formula & symmetry & method & result \\
\hline
Y6As2Sb3Bi & No. 12 & GGA-PBEsol & DOS within ~0.4 eV of EF 0.165 states/eV per atom \\
BeCu2ZrS4 & No. 40 & PET-MAD-S 1.6 (machine-learned potential) & bulk modulus B 89 GPa \\